Computed values

orthorhombic ordered Hf0.5Zr0.5Ga (space group No. 38) was studied in PET-OMAD-S (machine-learned potential), where its bulk modulus equals 114 GPa.
rhombohedral MgIn2HfO6 (space group No. 146) was studied in MACE-MPA-0 (machine-learned potential), where its bulk modulus equals 148 GPa.
orthorhombic Ti3MoSi2 (space group No. 42) was studied in PBEsol, where its bulk modulus equals 174 GPa.
BeZnCd4Te6 (space group Cm) was studied in PET-OMAD-S (machine-learned potential), where its bulk modulus equals 44 GPa.
Within HSE06, Na2SnGeCl6 (space group R3) is found to have a bulk modulus of 5 GPa.
Within PET-MAD-S 1.6 (machine-learned potential), monoclinic Rb2LaBiTe4 (space group No. 10) is found to have a bulk modulus of 28 GPa.
Within r2SCAN, tetragonal SrCo2In2 (space group No. 139) is found to have a bulk modulus of 82 GPa.
orthorhombic CaPdZn (space group No. 74) was studied in PBEsol, where its bulk modulus equals 81 GPa.
tetragonal NaGaSe2 (space group No. 140) was studied in PBEsol, where its bulk modulus equals 31 GPa.
Within PBEsol, cubic Tl2SBr6 (space group No. 225) is found to have a bulk modulus of 21 GPa.
Within rVV10, MoSnPtS6 (space group Cm) is found to have a bulk modulus of 40 GPa.
monoclinic TiNiPt3 (space group No. 8) was studied in PBEsol, where its bulk modulus equals 249 GPa.
Within SevenNet-0 (machine-learned potential), trigonal RbPtO6Br (space group No. 149) is found to have a bulk modulus of 52 GPa.
monoclinic La4Se3SPo2 (space group No. 8) was studied in PBEsol, where its bulk modulus equals 52 GPa.
Within LDA, LaH2Br (space group R-3m) is found to have a bulk modulus of 40 GPa.
monoclinic Sc2InYN4 (space group No. 10) was studied in PET-OMat-S (machine-learned potential), where its bulk modulus equals 173 GPa.